Formula; Symmetry; Functional; Computed direct band gap [eV]; Computed band gap with SOC [eV]; Computed minimum direct band gap with spin-orbit coupling [eV]
Si2PoSe3; Cm; HSE06; 1.88; 1.73; 1.90